IrAl (space group P2_13, No. 198) was studied in r²SCAN, where its mean atomic volume equals 14.0 A^3/atom.
Within HSE06, rutile SnO2 (space group P4_2/mnm, No. 136) ((100) biaxial strain, ε = -0.75%) is found to have a computed E_g (direct) of 2.993 eV, a hole effective mass m_h* harmonically averaged over directions of 1.394 m_e, an E_strain of 1.405 meV atom⁻¹ and an average of the two in-plane principal stresses (tension taken as positive) of -2.267 GPa. In the lab, SnO2 (P42/mnm) shows a band gap of 3.5 eV (n-type electrode).